DFT results

a Ge dangling bond (backed by two O and one Ge) with P in place of the Ge near the interface of GeO2 on Ge(001) (model 2) (1.2 Å into the amorphous GeO2 from interface 1) was studied in DFT-HSE06 (remark: one site in one model; a metastable level; the defect moves or rebonds away from this site; its depth differs with its charge; this method missed its lab check), where its thermodynamic transition level ε(+2/+1) relative to the Ge valence band maximum equals 0.34 eV.